With PBEsol on HSE06 geometries, we obtain for Mg on Zr's site next to N on O's site in monoclinic ZrO2 in P21/c (charge 0, spin 1/2, on the O site with 3 Zr at a mean 2.09 Å, about C1 symmetry, nucleus: Zr with 6 O at 2.05 to 2.31 Å and 1 N at 2.26 Å, 2.26 Å from the atom with the most spin) a quadrupole coupling eQVzz/h of ⁹¹Zr of -29.7 MHz and a net spin on the atom (in its Voronoi cell) of 0.001 electrons.
Calculations on the Sc-W pair (Sc_Hf–W_Hf) in HZO in Pc, No. 7 (polar orthorhombic phase, Hf and Zr in alternate (001) planes, charge 0, spin 1/2, about C1 symmetry, nucleus: Zr with 7 O at 2.03 to 2.27 Å, 3.41 Å from the atom with the most spin) with DD-PBE0 on HSE06 geometries (remark: not checked against measurements) yield a quadrupole coupling eQVzz/h of ⁹¹Zr of -25.1 MHz.